DFT results

With DFT (r2SCAN), we obtain for a H–Al defect pair (Hᵢ–Al_Mg) in rock-salt magnesium monoxide (charge 0, Cs symmetry, local vibrational mode: the 2nd highest of 4) a change in harmonic wavenumber upon deuteration at the defect's H site of -488.8 cm-1 and a harmonic H/D frequency ratio with the defect's H replaced by D of 1.391.
Calculations on an O–B defect pair (O_C–B_Si) in 4H-carborundum (No. 186) (4H polytype, charge +1, Cs symmetry, local vibrational mode: the highest of 2, mostly of atoms other than the defect's B and O, in a phonon gap) with DFT (r2SCAN) (remark: its lab check passed, but had no case like this) yield a harmonic vibrational frequency shift on substituting ¹⁰B for the defect's ¹¹B of 1.1 cm-1.
With DFT (r2SCAN), we obtain for a N–B defect pair (Nᵢ–B_Al) in wurtzite aluminium nitride (No. 186) (charge +3, Cs symmetry, local vibrational mode: the 4th highest of 5) (remark: the structure may be metastable in r2SCAN) a change in harmonic vibrational frequency on ¹⁵N labelling of the ¹⁴N atom of the defect of -3.7 cm-1 and a harmonic vibrational frequency shift on substituting ¹⁰B for the defect's ¹¹B of 17.6 cm-1.
Calculations on a H–B defect pair (Hᵢ–B_Ga) in zinc-blende gallium monoarsenide (No. 216) (charge +1, Cs symmetry, local vibrational mode: the 3rd highest of 6) with DFT (r2SCAN) (remark: the structure may be metastable in r2SCAN) yield a harmonic vibrational frequency shift on substituting ¹⁰B for the defect's ¹¹B of 23.8 cm-1.
Calculations on a vacancy–Si defect pair (Va_Ga–Si_Ga) in wurtzite gallium mononitride (No. 186) (charge -1, C1 symmetry, local vibrational mode: the 2nd highest of 6 found about its light atoms, mostly of atoms other than the defect's Si) with DFT (r2SCAN) (remark: the defect has a further local mode, which wasn't calculated; may lie within the host's longitudinal optical band) yield a change in harmonic wavenumber when the defect's silicon-28 atom is replaced by silicon-30 of -1.9 cm-1.
With DFT (r2SCAN), we obtain for F on O's site next to Si on La's site in hexagonal La2O3 (P-3m1) (charge +2, at a 6-fold site of O, Cs symmetry, local vibrational mode: the highest of 4) (remark: its lab check passed, but had no case like this) a change in harmonic wavenumber when the defect's silicon-28 atom is replaced by silicon-30 of -13.6 cm-1 and a harmonic wavenumber shift Δν for ¹⁸O-for-¹⁶O substitution at one oxygen atom 1.65 Å from the defect's silicon of -14.3 cm-1.
With DFT (r2SCAN), we obtain for N on O's site next to N on O's site in bixbyite In2O3 (Ia-3) (charge +3, C2 symmetry, local vibrational mode: the only one, mainly a stretch of N-N) (remark: its lab check passed, but had no case like this) a Δω_harm (¹⁴N → ¹⁵N at both defect N sites) of -61.7 cm-1.
Calculations on a H–C defect pair (Hᵢ–C_O) in ferroelectric orthorhombic hafnium(IV) oxide (charge +1, at a 3-fold site of O, C1 symmetry, local vibrational mode: the 3rd highest of 4, a bend or wag of H across its bond to C) with DFT (r2SCAN) yield a harmonic vibrational frequency shift on substituting ¹³C for the defect's ¹²C of -11.9 cm-1.
With DFT (r2SCAN), we obtain for O on As's site next to interstitial H in zinc-blende AlAs (F-43m) (charge +2, Cs symmetry, local vibrational mode: the 5th highest of 7) a change in harmonic wavenumber upon deuteration at the defect's H site of -9.3 cm-1, a harmonic H/D frequency ratio with the defect's H replaced by D of 1.022 and a change in harmonic vibrational frequency upon ¹⁸O labeling of the ¹⁶O atom of the defect of -6.0 cm-1.
With DFT (r2SCAN), we obtain for a Ca–C defect pair (Ca_Zr–C_O) in baddeleyite (zirconium(IV) oxide) (charge +4, at a 3-fold site of O, C1 symmetry, local vibrational mode: the 2nd highest of 4) (remark: its lab check passed, but had no case like this) a harmonic vibrational frequency shift on substituting ¹³C for the defect's ¹²C of -40.8 cm-1.